DFT results

GGA-PBEsol predicts that Ni substituting for Hg in zinc-blende HgSe [F-43m] (1 in 16) (remark: doubtful) has a substitution energy E<sub>sub</sub> of 0.69 eV.

HSE gives ordered MoS<sub>0.5</sub>Te<sub>1.5</sub> [Pm] a calculated band gap of 0.00 eV.